Computed values

* Mn2TlP3 [#187], 9 GPa: PBE net magnetization 0.30 Bohr magnetons per atom
* CrH2 [Fm-3m]: PBEsol (remark: not the ground state; doubtful) net magnetization 0.16 Bohr magnetons per atom
* Fe2CoGa [P4/mmm]: revPBE net magnetization 1.53 Bohr magnetons per atom [experiment: Fe2CoGa (L2_1, Fm-3m): saturation moment per atom 1.27 μB]
* Eu10RuAu3 [#194]: PBE+U net magnetization 5.30 Bohr magnetons per atom
* FeMo7 [#229]: PBEsol net magnetization 0.24 Bohr magnetons per atom
* rutile VO2 [P42/mnm], spins ferromagnetic: r2SCAN net magnetization 0.33 Bohr magnetons per atom
* SnTaVS6, 2D sheet: PBEsol net magnetization 0.12 Bohr magnetons per atom
* NdPd2Si2 [#139], under biaxial strain of +1.6% in the (001) plane: WC net magnetization 0.67 Bohr magnetons per atom
* MnPt5Ni6 [#123]: MS2 net magnetization 0.88 Bohr magnetons per atom
* RePdAgIn [F-43m]: revPBE net magnetization 0.61 Bohr magnetons per atom
* cubic Laves phase TaCo2, uniaxially strained by +2.4% along [001]: PBE net magnetization 0.24 Bohr magnetons per atom
* ScTi4Fe5Sn5 [#160]: PBE net magnetization 0.10 Bohr magnetons per atom
* MgMnO2 [#123], in the unit cell of MgFeO2: PBEsol net magnetization 0.77 Bohr magnetons per atom
* CaCu5-type LaCo5: LDA net magnetization 1.08 Bohr magnetons per atom [experiment: saturation moment per atom 1.18 μB (CaCu5 type, 4.2 K)]
* Ag2MnOF4 [#63]: r2SCAN net magnetization 0.41 Bohr magnetons per atom
* Ca2CrReO6 [#225], in the unit cell of Sr2CrReO6: PBE (remark: doubtful) net magnetization 0.10 Bohr magnetons per atom
* CoPdNi [#156], +3% (11-20) biaxial strain, out-of-plane dimension fixed: PBEsol net magnetization 0.92 Bohr magnetons per atom
* NaCrO2 [C2/m]: optB86b-vdW net magnetization 0.00 Bohr magnetons per atom
* TiTa3Co8 [#115], in the unit cell of TiMo3Co8: PBEsol net magnetization 0.19 Bohr magnetons per atom
* Fe3Co3Cd2C2 [#99]: PBE net magnetization 0.55 Bohr magnetons per atom
* FeAl4O7 [Cmcm]: r2SCAN net magnetization 0.33 Bohr magnetons per atom
* spinel FeCr2S4 [Fd-3m], at 5 GPa: PBE net magnetization 0.29 Bohr magnetons per atom [experiment: FeCr2S4 (spinel, Fd-3m) at ambient pressure: saturation moment per atom 0.227 μB]
* VS2, sheet, +0.75% uniaxial strain along a shortest lattice vector: PBEsol net magnetization 0.27 Bohr magnetons per atom
* GdIn [#221], in the unit cell of CaIn: r2SCAN net magnetization 3.73 Bohr magnetons per atom
* FeCo2Ni [#25]: PBE (remark: doubtful) net magnetization 1.62 Bohr magnetons per atom
* LiMnBiF6 [#150]: PBE+U net magnetization 0.56 Bohr magnetons per atom
* WFe [#65], uniaxially strained by -1% along [001]: revPBE net magnetization 0.00 Bohr magnetons per atom
* Mo3Ru3Co [#160]: PBEsol net magnetization 0.11 Bohr magnetons per atom
* HfFeCo3Ni3 [P4mm]: PBEsol net magnetization 0.97 Bohr magnetons per atom
* HfCrCN [#160], in the unit cell of HfWCN: vdW-DF-cx net magnetization 0.63 Bohr magnetons per atom
* TiBiFe2O6 [#146]: PBE net magnetization 0.01 Bohr magnetons per atom
* MnCoPt6 [#123]: PBEsol net magnetization 0.91 Bohr magnetons per atom